Calculated properties

[DFT (LDA)] MgPtSn intermetallic [P-62m, no. 189]: calculated E_g = 0.0 eV
[DFT (LDA)] TiCu2Ga intermetallic [Fm-3m, no. 225]: density of electronic states g(E) within roughly 0.2 eV on either side of the Fermi level = 0.414 states/eV per atom, Fermi-surface average of v_F = 5.056 10⁵ m/s
[HSE06+D3(BJ)] I1 Sc1 Te1 [P3m1, no. 156], isolated sheet, N = 2 layers: calculated min. direct gap = 1.891 eV
[hybrid DFT (HSE06)] Y2C electride [R-3m], (11-20) surface, 5.3 Å film: calculated E_g = 0.0 eV [experiment: bulk Y2C (R-3m): band gap = 0 eV (metallic, no gap)]
[r2SCAN+D3(BJ)] As6 Ga1 In6 Sb1 [Cm, no. 8], Te replacing As (Te_{As}) (site 2 of 6), 1/18 substitution (remark: doubtful): energy of substitution = 0.3 eV
[r2SCAN+rVV10] Sn2Ge2STe3 [Pm], neutral Ge-on-Sn antisite (2-fold site), 32-atom cell, from the pure elements: formation enthalpy = 0.7 eV
[PET-OMAD-S (machine-learned potential)] LaAg3Al intermetallic [I4mm, no. 107] (remark: doubtful: it relaxed to a cell whose proportions differ from the given one's by over 8%): ΔE_f = -0.2 eV atom⁻¹
[DFT-PBEsol] Mn2CoPtNi8 intermetallic [P2/m, no. 10], neutral Ni vacancy defect (Vac_{Ni}) (site 4 of 5), simulation box of 24 atoms: average outward movement of the atoms coordinating the defect site = -0.022 Å, largest displacement of a host atom = 0.112 Å
[DFT (r2SCAN)] CaCu3 intermetallic [R-3m, no. 166]: density of electronic states g(E) within roughly 0.4 eV on either side of the Fermi level = 0.381 states/eV per atom
[DFT-PBEsol] Sr3Mg2Al4 intermetallic [C2/m, no. 12]: V/N = 27 Å3/atom
[hybrid DFT (HSE06)] Sc3Cu2 [P4/mmm]: calculated E_g = 0.0 eV
[DFT (r2SCAN)] germanium(II) sulfide, neutral Ge vacancy defect (Vac_{Ge}) in a sheet, simulation box of 32 atoms: total spin magnetic moment of the cell = 2 μB, largest on-site spin moment = 0.217 μB
[HISS+SOC] calcium cadmium antimonide (Ca2CdSb2) [Pnma, no. 62], (010) slab, 9.2 Å thick film: calculated min. direct gap = 1.013 eV
[DFT (r2SCAN)] RuCoAg2 intermetallic [P-3m1, no. 164]: ΔE_f = 0.4 eV atom⁻¹
[DFT-PBEsol] W4CoCuAl10 intermetallic [P4/mmm, no. 123]: C13 = 86.32 GPa, C33 = 317.1 GPa, C44 = 111.3 GPa, largest on-site spin moment = 1.228 μB, Poisson's ratio from the Hill-averaged bulk and shear moduli = 0.238
[optPBE-vdW] calcium scandium selenide (CaScSe2) [P4/mmm, no. 123], (110) slab, 8.4 Å thick film: work function = 2.8 eV